Simulation summary

Within rev-vdW-DF2, adsorbed O atom on O-precovered Ir(211), precoverage 7.7 × 10¹⁴ cm⁻² (1.82 nm² cell) (remark: this method missed its lab check on clean surfaces) is found to have an E_f (vs. H2O(g), H2(g)) of 1.07 eV.
interstitial H near the interface of nitrided SiO2 on 4H-SiC(11-20) (1.5 Å into the amorphous SiO2 from interface 2, bonded to 1 N at charge +1, bonded to 1 Si at charge -1, Fermi level at the VBM of 4H-SiC, against H2 molecules) was studied in HISS (remark: one site in one model; the defect moves or rebonds away from this site; not checked against measurements), where its defect formation energy in charge state 0 equals 2.13 eV.
Within RPBE//rev-vdW-DF2, CHCHCCHCHC adsorbed on Si-terminated C49-TiSi2(021) (axes a < c < b) (remark: the same calculation in rev-vdW-DF2 missed its lab check; the surface itself rearranges) is found to have an E_f (vs. CH4(g), H2(g)) of 8.26 eV.
Within DFT (r2SCAN), one added water molecule (whole or as two hydroxyls) in amorphous Ga2O3 (at a site beside a void where it rests at charge 0 as two hydroxyls, with O bonded to Ga at 1.90 Å, Ga at 1.97 Å, and O bonded to Ga at 1.91 Å, Ga at 2.02 Å, Fermi level at the conduction band minimum, against water vapour) (remark: a learned potential made the glass; not checked against measurements, and a related check on crystals missed; without dispersion; one site in one model) is found to have a formation energy in charge state 0 of -0.75 eV.
CCHCHCHC adsorbed on Al/Rh-terminated RhAl(110) was studied in r²SCAN+rVV10//rev-vdW-DF2 (remark: the same calculation in rev-vdW-DF2 missed its lab check), where its E_f (vs. CH4(g), H2(g)) equals 7.19 eV.
NiCp adsorbed on Al/Ni-terminated NiAl(110) precovered with 2.1 I per nm² (0.94 nm² cell) was studied in RPBE//rev-vdW-DF2 (remark: the same calculation in rev-vdW-DF2 missed its lab check on clean surfaces), where its reaction energy of formation from solid nickel, gaseous CH4 and gaseous H2 equals 6.22 eV and its change in adsorbate binding energy from the clean surface (positive = weakened, negative = strengthened) equals 0.06 eV.
CH3NHCH on the Al/Co-terminated (110) surface of CoAl was studied in rev-vdW-DF2 (remark: this method missed its lab check; some starts fell apart, so it may be short-lived), where its ΔEf (vs. CH4(g), NH3(g), H2(g)) equals 1.55 eV.
Rh(CH2CCH2)(CO)2 on Si-terminated RhSi(011) in the MnP structure, indexed with b < a < c was studied in optB88-vdW//rev-vdW-DF2 (remark: the same calculation in rev-vdW-DF2 missed its lab check), where its formation energy referenced to solid Rh and gas-phase CH4, H2O and H2 equals 4.93 eV.
Within HISS, interstitial H near the interface of pseudomorphic Si0.5Ge0.5 on Si(001) (0.0 Å into the Si from interface 1, bonded to 1 Ge + 1 Si at charge +1, bonded to 1 Si at charge -1, Fermi level at the VBM of Si0.5Ge0.5, against H2 molecules) (remark: one site in one model; not checked against measurements) is found to have a defect formation energy in charge state +1 of 1.22 eV, a defect formation energy in charge state 0 of 1.90 eV and a defect formation energy in charge state -1 of 2.12 eV.
Within r²SCAN+rVV10//rev-vdW-DF2, CH3CC_ads on molybdenum (111) (remark: the same calculation in rev-vdW-DF2 missed its lab check) is found to have an E_f (vs. CH4(g), H2(g)) of 2.08 eV.
Within HSE06 (relaxed in HSE06), F interstitial in amorphous In-Zn-O (In:Zn = 1:3) (mean over sites, Fermi level at the conduction band minimum, against ½F2) (remark: a learned potential made the glass; not checked against measurements) is found to have a formation energy in charge state -1 of -2.75 eV.
oxygen interstitial in low-density a-InGaZnO4 with a density of 4.75 g cm⁻³ (at a site where it rests at charge 0 as a peroxide ion, with O bonded to Ga at 1.90 Å, Ga at 1.95 Å, and O bonded to Zn at 2.07 Å, In at 2.33 Å, Fermi level at the conduction band minimum, against ½O2) was studied in hybrid DFT (HSE06) (remark: a learned potential made the glass; not checked against measurements, and a related check on crystals missed; one site in one model), where its formation energy in charge state 0 equals 1.01 eV and its formation energy in charge state -2 equals -1.11 eV.